DFT results

OFR2 run on C₃NTi₃V (No. 38) finished: density of states within about 0.2 eV of the Fermi level = 0.376 states/eV per atom